DFT results

Task: estimate the DFT (r2SCAN) result for Be_{i} in wurtzite gallium nitride (charge +2, atom: Ga with 4 N at 1.87 to 2.03 Å and 1 Be at 2.26 Å, 2.3 Å from the defect).
Answer: ground-state q_Bader(Ga) 1.58 e and change in Ga Bader charge relative to the perfect crystal -0.03 e